DFT results

The (100) surface of CsN3O4 (space group Pca21) (ending in O over Cs and N, from the bulk band edges) was studied in r²SCAN, where its IP equals 6.57 eV.

Within r²SCAN, the (103) surface of Mn2FeAl3 (space group P4/mmm) (ending in Mn2FeAl3 over Mn2FeAl3) is found to have a γ_surf of 1.59 J/m^2.

V_In–V_O in InGaZnO4 (space group P2/m, monoclinic) (an ordered alloy) was studied in HSE06 (remark: the host may rearrange around v_In–v_O(+2); a lower state of v_In–v_O(+2) may be missing), where its ε(2+/0) − E_v equals 0.83 eV and its E_c − ε(2+/0) equals 2.15 eV.

Within r²SCAN, ZrTa2C3 (space group Immm, orthorhombic) is found to have a V/N of 11.7 Å³/atom.